First-principles data

We ran PET-OMAD-S (machine-learned potential) on ZrSi<sub>2</sub>C<sub>3</sub> [I-4m2, no. 119] and found that its volume is 12.2 Å³ per atom.
When AlBN2 [R3m] (-1.5% uniaxial strain along [0001]) is calculated with r²SCAN, the lattice constant a is 2.854 Å, the lattice constant c is 27.48 Å, the density is 3.382 g/cm³, the mean distance to the nearest neighbour is 1.644 Å, the shortest distance from Al to its first shell of neighbours is 1.794 Å and the longest distance from Al to its first shell of neighbours is 1.852 Å.
We ran r2SCAN+D3(BJ) on CsRb<sub>3</sub>Sr<sub>2</sub>Ca<sub>2</sub>As<sub>4</sub> [Fmm2, no. 42] and found that its mean electron effective mass is 0.25 electron masses.
We ran HISS on HgCd<sub>3</sub>S<sub>2</sub>Se<sub>2</sub> [R3m, no. 160] and found that its volume is 21.5 Å³ per atom.
When GaAl5SbAs5 [P3m1] (-4.5% biaxial strain in the (0001) plane, other dimensions held) is calculated with HSE06 (remark: without LO-TO splitting), the highest zone-center phonon frequency is 431 cm⁻¹.
We ran HSE06 on Hf<sub>4</sub>N [Cmmm, no. 65] (on the lattice of Ti4N) and found that its density of states within about 0.2 eV of the Fermi level is 0.291 states/eV per atom.
We ran PET-OMat-S (machine-learned potential) on GaAlTe<sub>2</sub> [Pnma, no. 62] (remark: without LO-TO splitting) and found that its highest zone-center phonon frequency is 349 cm⁻¹.
When InAl2P2Bi [I-4m2] is calculated with PET-OMat-S (machine-learned potential), the volume is 26.4 Å³ per atom.